* ZrO2 + 6.25 at.% Zn + 6.25 at.% W (cation basis), orthorhombic Pbca, antipolar, unstressed, disorder represented by a single Zr28Zn2W2O64 quasirandom cell: r2SCAN+rVV10 (remark: not checked against measurements) energy relative to the polar Pca21 phase -6.1 meV per formula unit
* amorphous In-Zn-O with In:Zn = 1:3, O atom (neighbours Zn at 2.00 Å (which has 4 O), Zn at 2.00 Å (4 O), Zn at 2.09 Å (4 O), In at 2.16 Å (5 O); 3.21 Å from the defect) at an O vacancy (charge 0; the missing O was bonded to 2 In and 2 Zn; nearest metals In at 1.5 Å, In at 2.0 Å, Zn at 2.5 Å, Zn at 2.9 Å and Zn at 3.0 Å), 1 eV broadening applied, energy calibrant: measured ZnO peak: LAK with a full core hole on r2SCAN geometries (remark: not checked against measurements; a learned potential made the glass; includes a lasting rearrangement of the glass) peak cross-section of the O K-edge absorption (1st of 2 peaks) 1.13 Mb, peak cross-section of the O K-edge absorption (2nd of 2 peaks) 0.43 Mb
* amorphous form of InGaZnO4, O atom (bonded to 1 In, 2 Ga and 1 Zn; 2.48 Å from the defect) at an O vacancy holding one H (charge -1; as H on metal; the missing O was bonded to 1 In, 1 Ga and 1 Zn; nearest metals Ga at 1.7 Å, Zn at 1.7 Å, In at 2.4 Å, Ga at 2.6 Å and In at 2.9 Å): r2SCAN (remark: such values missed their lab check; a learned potential made the glass; it may ionize in a larger cell; metals trap two of the electrons, and in HSE06 such forms are almost never as stable as charge +1) quadrupole coupling C_Q of ¹⁷O -2.16 MHz, field-gradient asymmetry η 0.65
* a Ga vacancy near the interface of Si3N4 on the polar faces of Al0.25Ga0.75N, 5.8 Å into the Al0.25Ga0.75N from interface 1, the metal face, (0001), of Al0.25Ga0.75N against Si3N4, at a site bonded to 4 N: HISS (remark: one site in one model; a metastable level in HSE06; a broken-symmetry spin state; the same calculation in HSE06 missed its lab check) transition level above valence band of Al0.25Ga0.75N (+1/0) 1.70 eV
* Ru(0001) (clean surface), Si atom (bonded to 4 Br) of intact adsorbed SiBr4, adsorbed at a surface density of 0.99 × 10¹⁴ per cm²: RPBE ΔSCF on r2SCAN+rVV10 geometries (remark: not checked against measurements; at best metastable, as a reacted form is lower) core-level Si 2p3/2 binding-energy shift (relative to Si bonded to 4 Br in gaseous SiBr4, after adding the adsorbate-free surface's work function) -2.90 eV
* amorphous Ga-Zn oxide (Ga:Zn = 2:1), O atom (bonded to 2 Ga and 1 Zn at 1.84 to 1.93 Å), defect-free, quenched sample 5: r2SCAN with semicore states (remark: such values missed their lab check; a learned potential made the glass) quadrupole coupling C_Q of ¹⁷O 4.39 MHz
* hydroxylated wurtzite ZnO(0001) with a bridging OH density of 5.6 × 10¹⁴ cm⁻², surface O atom (bonded to Zn, and to In of the adsorbate; 0.7 Å above the adsorbate-free surface's top heavy atom) beside the adsorbed product of the step O-H* + In(NMe2)3 → O-In(NMe2)2* + HNMe2, adsorbed at a surface density of 0.92 × 10¹⁴ per cm²: PBEsol ΔSCF on r2SCAN+rVV10 geometries (remark: its lab check passed, but had no case like this; the slab has an unscreened polarization field; the slab's own field lowers the top's lines by roughly 0.2 eV against the substrate's; the product may have lower forms) core-level O 1s binding energy (from the vacuum level of the adsorbate-free surface, calibrated to one measured line) 531.93 eV, core-level O 1s binding-energy shift (relative to the substrate's own line) -1.59 eV
* O dangling bond (backed by two Hf) with F in place of the O near the interface of amorphous HfO2 on monolayer WS2, in the amorphous HfO2, 1.5 Å away from interface 2: HISS (remark: one site in one model; not checked against measurements) passivation reaction energy (negative if exothermic) exchanging atoms with F2 molecules and O2 molecules (Fermi level at mid-gap of monolayer WS2) -2.59 eV
* amorphous Ga-Zn-O with Ga:Zn = 1:2, O atom (neighbours Ga at 1.86 Å (which has 4 O), Ga at 1.87 Å (4 O), Zn at 1.96 Å (4 O)), non-defective cell, melt-quench realization 5, spectrum broadened by 1 eV, photon energies calibrated using the experimental ZnO peak: r2SCAN with half a core hole (remark: such values missed their lab check; a learned potential made the glass) onset of the O K-edge absorption (where the cross-section reaches 0.25 Mb) 532.67 eV, centroid of the O K-edge absorption (over 528 to 548 eV) 539.22 eV, peak energy of the O K-edge absorption (1st of 2 peaks) 534.2 eV, peak energy of the O K-edge absorption (2nd of 2 peaks) 538.8 eV
* HfSiO4 [I41/amd, no. 141], Hf-site Y neighboring the H interstitial, charge -1, spin 1/2, about C1 symmetry, nucleus: Y with 8 O at 2.22 to 2.41 Å and 1 H at 2.71 Å, part of the defect, 2.71 Å from the atom with the most spin: r2SCAN on HSE06 geometries (remark: this charge is never the stable one; the isotropic part lacks core polarization) isotropic ⁸⁹Y hyperfine coupling a 2.72 MHz, axial ⁸⁹Y hyperfine coupling b (A∥ = a + 2b) 0.07 MHz
* Al2O3 (aluminum oxide), primary knock-on aluminum atom, α-Al2O3 structure type, 6 coordinating O atoms, supercell of 190 atoms at 0 K, momentum imparted along [1 -0.1 -0.9 0.02], 42° from the vector to a coordinating atom, Al atom 2.8 Å ahead lying 0.5 Å off the recoil line: r2SCAN molecular dynamics (remark: this method missed its lab check in oxides; there may be one vacancy fewer) threshold displacement energy (for a Frenkel pair, not necessarily of the struck atom) 84.8 eV
* H_i near the a-Al2O3/bixbyite In2O3(001) interface, site in a-Al2O3 at 0.4 Å from interface no. 2, bound to 1 O in the +1 state and to 1 In in the -1 state: HISS (remark: one site in one model; shallow levels aren't counted) stable charge across the gap of bixbyite In2O3 1 e
* TaB2 (tantalum boride) [P6/mmm, no. 191], Ta-site Ru: r2SCAN Bader charge of Ru 0.00 e, magnetic moment of Ru 0 μB, relaxation volume 1.7 Å³, shortest Ru-B distance 2.15 Å
* cubic La2O3, F interstitial, each chemical potential set to the energy per atom of the pure element: r2SCAN with HSE06 band edges (remark: a lower state may be missing; not checked against measurements) formation energy with Fermi level in mid gap -4.21 eV, most stable charge with Fermi level in mid gap -1 e
* polar orthorhombic (Pca21) Hf0.5Zr0.5O2 with Ba on 6.25% of the cation sites and compensating vacancies on 3.12% of the O sites, (001) film at -2% biaxial strain, one quasi-random Hf15Zr15Ba2O62 cell, uniform polarization reversal with oxygen crossing the cation planes, through Pbcm: r2SCAN (remark: the same calculation in r2SCAN+rVV10 missed its lab check; real films switch at far lower fields) intrinsic coercive field from the path's steepest slope (forward) 16.2 MV/cm, intrinsic coercive field from the path's steepest slope (backward) 18.0 MV/cm
* zinc-blende GaAs, Ga-site Si neighboring a vacant Ga site, charge 0, spin 1, about C1 symmetry, nucleus: Ga with 4 As at 2.45 to 2.47 Å, 2.45 Å from the atom with the most spin: r2SCAN on HSE06 geometries (remark: the ground state is unsure; the isotropic part lacks core polarization; in a test radical the isotropic part was over 25% off the all-electron value) isotropic ⁶⁹Ga hyperfine coupling a -23.0 MHz, axial ⁶⁹Ga hyperfine coupling b (A∥ = a + 2b) 2.23 MHz